{"formula": "GaMn", "case": "thin film exposing the (110) face, about 9 Å thick ({100} on the underlying cubic axes)", "xc": "revPBE", "magnetic moment [μB per atom]": 1.21}
{"formula": "CoNi2Si6", "sg": "Immm", "case": "(100) surface, 7.6 Å film", "xc": "MACE-MPA-0 (machine-learned potential)", "E_surf [J/m²]": 1.33}